First-principles data

We ran hybrid DFT (HSE06) on AlSiCN (Pmn2_1, no. 31) and found that its calculated minimum vertical gap between the valence and conduction bands is 4.79 eV.

We ran DFT (r2SCAN) on LiSmBi2 (P4/nmm, no. 129) and found that its ρ_calc is 8.82 g/cc, its E_compound − E_competing phases is 17 meV/atom and its DOS at E_F is 0.29 per eV per atom.

We ran r2SCAN+rVV10 on LiInF2 (I4/mcm, no. 140) (gap: HSE06, wavelength: 589, thickness: 500) and found that its calculated Kane energy at the minimum direct band gap is 7.88 eV.

We ran r2SCAN+rVV10 on Na2PdH4 (I4/mmm, no. 139) and found that its volume per atom is 13 Å³/atom.